We ran DFT-HSE06 on KTc2O2F9 (space group No. 13) and found that its calculated minimum vertical gap between the valence and conduction bands is 3.12 eV.